Calculated properties

Within r2SCAN+rVV10, amorphous Si59Ca18P17Al6 oxide (remark: a learned potential made the glass; this method failed its lab check; its conductivities tend to be low) is found to have a thermal conductivity at 600 K from Allen-Feldman theory of 0.935 W m⁻¹ K⁻¹.
Within r2SCAN meta-GGA, amorphous In53Sn33Ga14 oxide (remark: a learned potential made the glass) is found to have a static relative permittivity εr of 15.792.